Calculated properties

eta-Sn4Au (space group Ccce, #68), (1 1 0)-oriented surface, film thickness 11.5 Å by PBEsol => work function 4.19 eV
barium silver oxide (BaAgO2) (space group Cmcm, #63), (0 0 1)-oriented surface, film thickness 6.6 Å by PBE => work function 3.58 eV